Mg2Sn3S5 (R-3m) by r²SCAN -> lowest zone-centre optic mode frequency (negative when imaginary) 41.44 cm⁻¹
ordered Sr0.8Ca0.2Te (I4/mmm) by GGA-PBEsol -> lowest zone-centre optic mode frequency (negative when imaginary) 30.54 cm⁻¹, orientationally averaged electronic relative permittivity ε_r,∞ 6.336, isotropically averaged refractive index n(λ → ∞) 2.517
delafossite AgAlO2 (R-3m), +1.5% shear strain between [0001] and [11-20] by r²SCAN -> lowest zone-centre optic mode frequency (negative when imaginary) 95.48 cm⁻¹, orientationally averaged electronic relative permittivity ε_r,∞ 5.311, isotropically averaged refractive index n(λ → ∞) 2.305
CdSe (P42/mnm) by GGA-PBEsol -> lowest zone-centre optic mode frequency (negative when imaginary) 12.78 cm⁻¹
SnSi2Ge3 (I-4m2) by PET-OMat-S (machine-learned potential) -> lowest zone-centre optic mode frequency (negative when imaginary) 62.47 cm⁻¹
Ni3Sn-type Ti3In by PET-OMAD-S (machine-learned potential) -> lowest zone-centre optic mode frequency (negative when imaginary) 44.69 cm⁻¹
InGa2P2Sb (Cm) by MACE-MPA-0 (machine-learned potential) -> lowest zone-centre optic mode frequency (negative when imaginary) 40.52 cm⁻¹
ordered BaSe0.25Te0.75 (Pmmm) by r²SCAN+D4 -> lowest zone-centre optic mode frequency (negative when imaginary) 44.01 cm⁻¹, orientationally averaged electronic relative permittivity ε_r,∞ 5.224, isotropically averaged refractive index n(λ → ∞) 2.286